crystal	symmetry	case	method	calculated energy gap [eV]
NbV₂WSi₈	Pmmm	external pressure of 8 GPa	AM05	0.0